Computed values

| Compound | Symmetry | Case | Theory | Remark | Result |
|---|---|---|---|---|---|
| BaGe | Cmcm | -1% uniaxial strain along [001] | DFT (PBE) | doubtful: it includes the strain energy of another functional's geometry | energy relative to the unstrained cell 3.183 meV/atom |
| InGaSSe | P6̄m2 | under uniaxial strain of -2% in the [0001] direction | PBE+D3(BJ) | - | energy relative to the unstrained cell 1.337 meV/atom; uniaxial stress, positive in tension -0.805 GPa |
| LiF₂H | R3̄m | (0001)-plane biaxial strain: -2% | PBE+D3(BJ) | - | energy relative to the unstrained cell 1.975 meV/atom; mean in-plane stress, positive in tension -1.908 GPa |
| Co₃NiSi₈ | I4/mmm | (001)-plane biaxial strain: -1% | GFN1-xTB (tight binding) | - | energy relative to the unstrained cell 1.396 meV/atom; mean in-plane stress, positive in tension -1.430 GPa |
| InAlP2 | P-4m2 | +1% uniaxial strain along [001] | PBEsol+D3(BJ) | - | energy relative to the unstrained cell 0.472 meV/atom; uniaxial stress, positive in tension 0.668 GPa |
| Ta2NbCN2 | Imm2 | -1% biaxial strain in the (001) plane | PET-OMat-S (machine-learned potential) | - | energy relative to the unstrained cell 4.107 meV/atom; mean in-plane stress, positive in tension -5.681 GPa |
| 8H-SiC | P6₃mc | under uniaxial strain of +0.75% in the [112̄0] direction | Tersoff (force field) | - | energy relative to the unstrained cell 0.813 meV/atom; uniaxial stress, positive in tension 3.352 GPa |
| In2PAs | I-42d | +0.5% uniaxial strain along [001] | DFT-LDA | - | energy relative to the unstrained cell 0.112 meV/atom; uniaxial stress, positive in tension 0.271 GPa |